low-density amorphous InGaZnO₄ (4.75 g/cm³), O atom (neighbours Zn at 1.98 Å (which has 4 O), Zn at 2.06 Å (5 O), In at 2.10 Å (5 O), In at 2.16 Å (5 O)), melt-quench model no. 6, without defects, 1 eV smearing, energy calibration from the experimental ZnO peak position by LAK with a full core hole on r2SCAN geometries (remark: such values missed their lab check; a learned potential made the glass) => photon energy at which the O K-edge absorption cross section first reaches 0.25 Mb 531.47 eV, centre of gravity of the oxygen K-edge X-ray absorption spectrum over 528–548 eV 538.76 eV, 1st peak energy in O K-XANES (of 3 peaks) 533.4 eV, O K-edge NEXAFS peak energy (2nd peak out of 3) 537.1 eV, photon energy at the 3rd of 3 O K-edge absorption maxima 542.3 eV
indium gallium oxide (amorphous, 2 In per 1 Ga), O atom (neighbours Ga at 2.07 Å (which has 5 O), In at 2.15 Å (6 O), In at 2.23 Å (5 O), In at 2.30 Å (6 O)), melt-quench model no. 5, without defects, 1 eV smearing, energy calibration from the experimental ZnO peak position by r2SCAN with half a core hole (remark: such values missed their lab check; a learned potential made the glass) => photon energy at which the O K-edge absorption cross section first reaches 0.25 Mb 531.69 eV, centre of gravity of the oxygen K-edge X-ray absorption spectrum over 528–548 eV 538.32 eV, 1st peak energy in O K-XANES (of 2 peaks) 534.2 eV, O K-edge NEXAFS peak energy (2nd peak out of 2) 539.4 eV
indium gallium oxide (amorphous, 3 In per 1 Ga), hydroxyl's O at interstitial H (charge +1) by r2SCAN with half a core hole (remark: such values missed their lab check; a learned potential made the glass; some sites aren't minima in HSE06; some sites include a lasting rearrangement of the glass) => mean E_onset at the O K edge (3 sites bonded to 1 In + 1 Ga, threshold 0.25 Mb, broadening 1 eV, calibrated to expt. ZnO peak) 533.35 eV, O K-edge NEXAFS centroid position (528 to 548 eV, broadened by 1 eV, energy axis calibrated on the experimental ZnO peak, mean of 33 absorbing sites) 539.94 eV, center of gravity of the O K-edge absorption spectrum between 528 and 548 eV (broadened by 1 eV, calibrated against the measured peak of ZnO, lowest of 33 sites) 539.37 eV, highest O K-edge XAS centroid among 33 sites (528–548 eV window, 1 eV broadening, aligned to the experimental peak of ZnO) 540.87 eV, 1σ of the O K-edge XANES centroid (N = 33 sites) 0.34 eV, O K-edge XAS centroid (528–548 eV, 1 eV broadening, calibrated to the measured ZnO peak), averaged over the 9 sites bonded to 2 In and 1 Ga 540.16 eV
amorphous In-Ga-Zn oxide (In:Ga:Zn = 3:2:1), O atom (of a hydroxyl; neighbours Ga at 1.90 Å (which has 4 O), Zn at 2.00 Å (5 O); H at 1.000 Å; 1.0 Å from the defect) at interstitial H (charge +1; as a hydroxyl; nearest metals Ga at 2.2 Å, Ga at 2.4 Å, Zn at 2.5 Å, In at 3.0 Å and In at 3.0 Å), 1 eV broadening, energy scale calibrated to ZnO's measured peak by LAK with a full core hole on r2SCAN geometries (remark: such values missed their lab check; a learned potential made the glass) => photon energy at which the O K-edge absorption cross section first reaches 0.25 Mb 533.74 eV, centre of gravity of the oxygen K-edge X-ray absorption spectrum over 528–548 eV 539.64 eV, energy of the sole O K-edge XANES peak 539.1 eV
amorphous 3:1:1 indium-gallium-zinc oxide, O atom (of a hydroxyl; neighbours In at 2.17 Å (which has 5 O), In at 2.37 Å (6 O), In at 2.55 Å (6 O); H at 0.993 Å; 0.99 Å from the defect) at interstitial H (charge +1; as a hydroxyl; nearest metals In at 2.4 Å, Zn at 2.6 Å, In at 2.6 Å, In at 2.9 Å and Ga at 3.0 Å), convolved with a 1 eV broadening function, energies calibrated on the observed peak of ZnO by LAK with a full core hole on r2SCAN geometries (remark: such values missed their lab check; a learned potential made the glass) => photon energy at which the O K-edge absorption cross section first reaches 0.25 Mb 532.79 eV, centre of gravity of the oxygen K-edge X-ray absorption spectrum over 528–548 eV 539.14 eV, 1st peak energy in O K-XANES (of 2 peaks) 538.2 eV, O K-edge NEXAFS peak energy (2nd peak out of 2) 546.0 eV
gallium zinc oxide (amorphous, 1 Ga per 5 Zn), O atom (neighbours Ga at 1.79 Å (which has 4 O), Ga at 1.83 Å (4 O), Zn at 2.12 Å (5 O)), melt-quench model no. 5, without defects, 1 eV smearing, energy calibration from the experimental ZnO peak position by LAK with a full core hole on r2SCAN geometries (remark: such values missed their lab check; a learned potential made the glass) => photon energy at which the O K-edge absorption cross section first reaches 0.25 Mb 532.15 eV, centre of gravity of the oxygen K-edge X-ray absorption spectrum over 528–548 eV 538.87 eV, 1st peak energy in O K-XANES (of 3 peaks) 534.3 eV, O K-edge NEXAFS peak energy (2nd peak out of 3) 537.8 eV, photon energy at the 3rd of 3 O K-edge absorption maxima 546.1 eV
amorphous 2:3:1 indium-gallium-zinc oxide, O atom (neighbours Ga at 1.85 Å (which has 4 O), Zn at 2.04 Å (5 O), In at 2.10 Å (5 O)), quenched structure 2 without defects, reorganized into a lower-energy form, spectrum broadened by 1 eV, energy scale aligned using the measured ZnO peak by r2SCAN with half a core hole (remark: such values missed their lab check; a learned potential made the glass) => photon energy at which the O K-edge absorption cross section first reaches 0.25 Mb 531.22 eV, centre of gravity of the oxygen K-edge X-ray absorption spectrum over 528–548 eV 538.65 eV, 1st peak energy in O K-XANES (of 3 peaks) 534.8 eV, O K-edge NEXAFS peak energy (2nd peak out of 3) 538.1 eV, photon energy at the 3rd of 3 O K-edge absorption maxima 544.4 eV
indium zinc oxide (amorphous, 1 In per 5 Zn), O atom (neighbours Zn at 1.94 Å (which has 4 O), Zn at 1.96 Å (4 O), Zn at 2.00 Å (4 O), In at 2.20 Å (6 O)), melt-quench model no. 1, without defects, 1 eV smearing, energy calibration from the experimental ZnO peak position by LAK with a full core hole on r2SCAN geometries (remark: such values missed their lab check; a learned potential made the glass) => photon energy at which the O K-edge absorption cross section first reaches 0.25 Mb 532.39 eV, centre of gravity of the oxygen K-edge X-ray absorption spectrum over 528–548 eV 538.27 eV, 1st peak energy in O K-XANES (of 2 peaks) 534.4 eV, O K-edge NEXAFS peak energy (2nd peak out of 2) 544.6 eV
indium gallium oxide (amorphous, 1 In per 2 Ga), O atom (neighbours Ga at 2.02 Å (which has 4 O), In at 2.10 Å (5 O), Ga at 2.20 Å (5 O), In at 2.23 Å (5 O); 2.4 Å from the defect) at an O vacancy (charge 0; the missing O was bonded to 3 In and 1 Ga; nearest metals Ga at 1.8 Å, In at 2.0 Å, In at 2.0 Å, In at 2.8 Å and In at 3.6 Å), convolved with a 1 eV broadening function, energies calibrated on the observed peak of ZnO by LAK with a full core hole on r2SCAN geometries (remark: such values missed their lab check; a learned potential made the glass) => photon energy at which the O K-edge absorption cross section first reaches 0.25 Mb 531.48 eV, centre of gravity of the oxygen K-edge X-ray absorption spectrum over 528–548 eV 538.23 eV, 1st peak energy in O K-XANES (of 4 peaks) 533.1 eV, O K-edge NEXAFS peak energy (2nd peak out of 4) 537.4 eV, photon energy at the 3rd of 4 O K-edge absorption maxima 540.8 eV, energy of the 4th of 4 peaks in the oxygen K-edge X-ray absorption spectrum 544.3 eV
gallium zinc oxide (amorphous, 5 Ga per 1 Zn), O atom (neighbours Ga at 1.85 Å (which has 4 O), Ga at 1.87 Å (5 O), Zn at 2.08 Å (4 O)), melt-quench model no. 2, without defects, 1 eV smearing, energy calibration from the experimental ZnO peak position by LAK with a full core hole on r2SCAN geometries (remark: such values missed their lab check; a learned potential made the glass) => photon energy at which the O K-edge absorption cross section first reaches 0.25 Mb 532.66 eV, centre of gravity of the oxygen K-edge X-ray absorption spectrum over 528–548 eV 538.40 eV, 1st peak energy in O K-XANES (of 2 peaks) 534.3 eV, O K-edge NEXAFS peak energy (2nd peak out of 2) 537.5 eV
indium zinc oxide (amorphous, 5 In per 1 Zn), O atom (neighbours In at 2.06 Å (which has 5 O), In at 2.10 Å (5 O), In at 2.18 Å (5 O)), melt-quench model no. 2, without defects, 1 eV smearing, energy calibration from the experimental ZnO peak position by LAK with a full core hole on r2SCAN geometries (remark: such values missed their lab check; a learned potential made the glass) => photon energy at which the O K-edge absorption cross section first reaches 0.25 Mb 530.90 eV, centre of gravity of the oxygen K-edge X-ray absorption spectrum over 528–548 eV 538.62 eV, 1st peak energy in O K-XANES (of 4 peaks) 532.3 eV, O K-edge NEXAFS peak energy (2nd peak out of 4) 538.6 eV, photon energy at the 3rd of 4 O K-edge absorption maxima 542.5 eV, energy of the 4th of 4 peaks in the oxygen K-edge X-ray absorption spectrum 547.0 eV
amorphous Ga2O3, O atom (neighbours Ga at 1.87 Å (which has 4 O), Ga at 1.93 Å (4 O), Ga at 1.94 Å (5 O)), defect-free, quenched sample 6, 1 eV broadening, energy scale calibrated to ZnO's measured peak by r2SCAN with a full core hole (remark: such values missed their lab check; a learned potential made the glass) => photon energy at which the O K-edge absorption cross section first reaches 0.25 Mb 533.03 eV, centre of gravity of the oxygen K-edge X-ray absorption spectrum over 528–548 eV 538.75 eV, 1st peak energy in O K-XANES (of 2 peaks) 534.7 eV, O K-edge NEXAFS peak energy (2nd peak out of 2) 538.1 eV
amorphous 1:1:4 indium-gallium-zinc oxide, O atom (neighbours Zn at 1.84 Å (which has 3 O), Zn at 1.96 Å (5 O), In at 2.13 Å (5 O)), melt-quench model no. 5, without defects, 1 eV smearing, energy calibration from the experimental ZnO peak position by r2SCAN with half a core hole (remark: such values missed their lab check; a learned potential made the glass) => photon energy at which the O K-edge absorption cross section first reaches 0.25 Mb 531.34 eV, centre of gravity of the oxygen K-edge X-ray absorption spectrum over 528–548 eV 538.37 eV, 1st peak energy in O K-XANES (of 3 peaks) 533.8 eV, O K-edge NEXAFS peak energy (2nd peak out of 3) 538.5 eV, photon energy at the 3rd of 3 O K-edge absorption maxima 542.9 eV
amorphous 2:2:1 indium-gallium-zinc oxide, mean spectrum of 8 random O atoms, melt-quench model no. 8, without defects, 1 eV smearing, energy calibration from the experimental ZnO peak position by r2SCAN with half a core hole (remark: such values missed their lab check; a learned potential made the glass) => photon energy at which the O K-edge absorption cross section first reaches 0.25 Mb 531.96 eV, centre of gravity of the oxygen K-edge X-ray absorption spectrum over 528–548 eV 538.86 eV, 1st peak energy in O K-XANES (of 2 peaks) 534.3 eV, O K-edge NEXAFS peak energy (2nd peak out of 2) 538.4 eV
amorphous 1:3:2 indium-gallium-zinc oxide, O atom (neighbours Zn at 1.98 Å (which has 4 O), Zn at 2.02 Å (5 O), Ga at 2.03 Å (5 O), In at 2.07 Å (4 O)), melt-quench model no. 7, without defects, 1 eV smearing, energy calibration from the experimental ZnO peak position by LAK with a full core hole on r2SCAN geometries (remark: such values missed their lab check; a learned potential made the glass) => photon energy at which the O K-edge absorption cross section first reaches 0.25 Mb 531.98 eV, centre of gravity of the oxygen K-edge X-ray absorption spectrum over 528–548 eV 538.80 eV, 1st peak energy in O K-XANES (of 3 peaks) 535.1 eV, O K-edge NEXAFS peak energy (2nd peak out of 3) 538.4 eV, photon energy at the 3rd of 3 O K-edge absorption maxima 543.5 eV
amorphous 1:4:1 indium-gallium-zinc oxide, O atom (neighbours Ga at 1.87 Å (which has 4 O), Ga at 1.92 Å (4 O), Ga at 2.12 Å (5 O); 3.95 Å from the defect) at an O vacancy (charge +2; the missing O was bonded to 1 In and 2 Ga; nearest metals Ga at 2.4 Å, In at 2.5 Å, Ga at 2.9 Å, Ga at 2.9 Å and Ga at 3.3 Å), convolved with a 1 eV broadening function, energies calibrated on the observed peak of ZnO by LAK with a full core hole on r2SCAN geometries (remark: such values missed their lab check; a learned potential made the glass) => photon energy at which the O K-edge absorption cross section first reaches 0.25 Mb 531.66 eV, centre of gravity of the oxygen K-edge X-ray absorption spectrum over 528–548 eV 538.58 eV, 1st peak energy in O K-XANES (of 3 peaks) 534.9 eV, O K-edge NEXAFS peak energy (2nd peak out of 3) 538.0 eV, photon energy at the 3rd of 3 O K-edge absorption maxima 541.1 eV
In₂O₃ (amorphous), O atom (neighbours In at 2.12 Å (which has 5 O), In at 2.14 Å (6 O), In at 2.22 Å (5 O), In at 2.28 Å (6 O)), melt-quench model no. 7, without defects, 1 eV smearing, energy calibration from the experimental ZnO peak position by r2SCAN with a full core hole (remark: such values missed their lab check; a learned potential made the glass) => photon energy at which the O K-edge absorption cross section first reaches 0.25 Mb 531.78 eV, centre of gravity of the oxygen K-edge X-ray absorption spectrum over 528–548 eV 538.17 eV, 1st peak energy in O K-XANES (of 2 peaks) 533.4 eV, O K-edge NEXAFS peak energy (2nd peak out of 2) 539.7 eV
gallium zinc oxide (amorphous, 2 Ga per 1 Zn), O atom (of those within 4 Å) whose 1s level changes most at an O vacancy (charge +2) by r2SCAN with a full core hole (remark: such values missed their lab check; a learned potential made the glass; some sites include a lasting rearrangement of the glass) => O K-edge onset (σ = 0.25 Mb, 1 eV broadening, calibrated to expt. ZnO peak, avg. of 34 sites) 532.58 eV, lowest site-resolved O K-edge NEXAFS onset (34 sites, threshold of 0.25 Mb, spectra broadened by 1 eV and calibrated to the experimental peak of ZnO) 531.51 eV, O K-edge onset (σ = 0.25 Mb, 1 eV broadening, calibrated to expt. ZnO peak, max. of 34 sites) 533.19 eV, O K-edge NEXAFS onset scatter (1σ, N = 34 sites) 0.37 eV, mean E_onset at the O K edge (14 sites bonded to 2 Ga + 1 Zn, threshold 0.25 Mb, broadening 1 eV, calibrated to expt. ZnO peak) 532.56 eV, mean E_onset at the O K edge (3 sites bonded to 2 Ga + 2 Zn, threshold 0.25 Mb, broadening 1 eV, calibrated to expt. ZnO peak) 532.93 eV
amorphous 3:1:2 indium-gallium-zinc oxide, O atom (neighbours Zn at 2.02 Å (which has 4 O), In at 2.10 Å (5 O), In at 2.17 Å (5 O), Zn at 2.39 Å (5 O)), melt-quench model no. 5, without defects, 1 eV smearing, energy calibration from the experimental ZnO peak position by r2SCAN with half a core hole (remark: such values missed their lab check; a learned potential made the glass) => photon energy at which the O K-edge absorption cross section first reaches 0.25 Mb 530.77 eV, centre of gravity of the oxygen K-edge X-ray absorption spectrum over 528–548 eV 538.30 eV, 1st peak energy in O K-XANES (of 3 peaks) 532.8 eV, O K-edge NEXAFS peak energy (2nd peak out of 3) 535.0 eV, photon energy at the 3rd of 3 O K-edge absorption maxima 542.8 eV
amorphous 2:1:2 indium-gallium-zinc oxide, O atom (of those within 4 Å) whose 1s level changes most at an O vacancy (charge 0) by r2SCAN with half a core hole (remark: such values missed their lab check; a learned potential made the glass; some sites may ionize in a larger cell; some sites include a lasting rearrangement of the glass) => O K-edge onset (σ = 0.25 Mb, 1 eV broadening, calibrated to expt. ZnO peak, avg. of 27 sites) 531.70 eV, lowest site-resolved O K-edge NEXAFS onset (27 sites, threshold of 0.25 Mb, spectra broadened by 1 eV and calibrated to the experimental peak of ZnO) 530.72 eV, O K-edge onset (σ = 0.25 Mb, 1 eV broadening, calibrated to expt. ZnO peak, max. of 27 sites) 532.74 eV, O K-edge NEXAFS onset scatter (1σ, N = 27 sites) 0.52 eV, onset energy E_onset of the O K absorption edge at 0.25 Mb (average of the 5 sites with a first coordination shell of 2 In, 1 Ga and 1 Zn, 1 eV broadening, calibrated against the measured ZnO peak) 531.54 eV
amorphous In-Ga-Zn oxide (In:Ga:Zn = 1:1:2), O atom (neighbours Ga at 1.93 Å (which has 3 O), Zn at 1.96 Å (4 O), In at 2.13 Å (5 O), Zn at 2.25 Å (5 O); 3.06 Å from the defect) at an O vacancy (charge 0; the missing O was bonded to 2 Ga and 1 Zn; nearest metals Ga at 1.5 Å, Ga at 1.7 Å, Zn at 2.0 Å, Zn at 3.5 Å and Ga at 3.6 Å), 1 eV broadening, energy scale calibrated to ZnO's measured peak by LAK with a full core hole on r2SCAN geometries (remark: such values missed their lab check; a learned potential made the glass) => photon energy at which the O K-edge absorption cross section first reaches 0.25 Mb 531.53 eV, centre of gravity of the oxygen K-edge X-ray absorption spectrum over 528–548 eV 538.63 eV, 1st peak energy in O K-XANES (of 3 peaks) 534.0 eV, O K-edge NEXAFS peak energy (2nd peak out of 3) 538.7 eV, photon energy at the 3rd of 3 O K-edge absorption maxima 543.3 eV
amorphous 2:1:3 indium-gallium-zinc oxide, O atom (neighbours In at 2.12 Å (which has 6 O), In at 2.13 Å (6 O), In at 2.21 Å (6 O), In at 2.26 Å (6 O)), melt-quench model no. 7, without defects, 1 eV smearing, energy calibration from the experimental ZnO peak position by r2SCAN with a full core hole (remark: such values missed their lab check; a learned potential made the glass) => photon energy at which the O K-edge absorption cross section first reaches 0.25 Mb 531.82 eV, centre of gravity of the oxygen K-edge X-ray absorption spectrum over 528–548 eV 538.09 eV, 1st peak energy in O K-XANES (of 3 peaks) 533.6 eV, O K-edge NEXAFS peak energy (2nd peak out of 3) 538.0 eV, photon energy at the 3rd of 3 O K-edge absorption maxima 540.3 eV
indium zinc oxide (amorphous, 1 In per 1 Zn), O atom (neighbours Zn at 2.00 Å (which has 4 O), Zn at 2.06 Å (4 O), In at 2.24 Å (6 O), In at 2.29 Å (6 O)), melt-quench model no. 6, without defects, 1 eV smearing, energy calibration from the experimental ZnO peak position by LAK with a full core hole on r2SCAN geometries (remark: such values missed their lab check; a learned potential made the glass) => photon energy at which the O K-edge absorption cross section first reaches 0.25 Mb 531.67 eV, centre of gravity of the oxygen K-edge X-ray absorption spectrum over 528–548 eV 538.10 eV, 1st peak energy in O K-XANES (of 3 peaks) 533.7 eV, O K-edge NEXAFS peak energy (2nd peak out of 3) 538.1 eV, photon energy at the 3rd of 3 O K-edge absorption maxima 542.6 eV
amorphous 1:2:1 indium-gallium-zinc oxide, O atom (of a hydroxyl; neighbours In at 2.17 Å (which has 5 O), In at 2.26 Å (6 O), Zn at 2.26 Å (5 O); H at 0.971 Å; 0.97 Å from the defect) at interstitial H (charge +1; as a hydroxyl; nearest metals In at 2.6 Å, Zn at 2.7 Å, In at 2.8 Å, Zn at 2.9 Å and In at 3.0 Å), convolved with a 1 eV broadening function, energies calibrated on the observed peak of ZnO by r2SCAN with half a core hole (remark: such values missed their lab check; a learned potential made the glass) => photon energy at which the O K-edge absorption cross section first reaches 0.25 Mb 533.48 eV, centre of gravity of the oxygen K-edge X-ray absorption spectrum over 528–548 eV 539.67 eV, energy of the sole O K-edge XANES peak 537.9 eV